Task: estimate the PBEsol result for Ca4ClF7 (P-43m) (remark: doubtful: the cell and its end members may not have kept one structure).
Answer: ΔE_mix vs. Fm-3m CaF2 and Fm-3m CaCl2 98.47 meV per atom

Q: What does PET-MAD-S 1.6 (machine-learned potential) give for Ca4Cl5F3 (#215) (remark: doubtful: the cell and its end members may not have kept one structure)?
A: The ΔE_mix vs. Fm-3m CaF2 and Fm-3m CaCl2 is 184.6 meV per atom.